Calculated properties

rhombohedral BaTiO3, +3% strain along the [0001] axis, no transverse cell relaxation by revPBE -> electron effective mass 1.33 m_e [experiment: unstrained BaTiO3 (P4mm): electron mass = 6.5 m_e]
BaAl2ZrO6 in R32, #155 by RPBE -> electron effective mass 1.26 m_e
Sr2AlTaO6 in P4/mmm, #123, +1.5% isotropic strain within the (001) plane by SCAN (remark: doubtful) -> electron effective mass 0.44 m_e
MgAl2SnO6 in R32, #155, pressure: 8 GPa by SCAN -> electron effective mass 0.38 m_e
Li2PBiO6 in R3, #146 by AM05 -> electron effective mass 0.54 m_e
Ge4N4OS in Cm, #8, -1% isotropic strain within the (001) plane by LDA -> electron effective mass 0.30 m_e
RbAu3S2 in C2/m, #12, -1.5% uniaxial strain parallel to [010] by PBE -> electron effective mass 0.38 m_e
Ga8SnGeO16 in P-1, -3% biaxial strain in the (010) plane, other dimensions held by PBEsol -> electron effective mass 0.29 m_e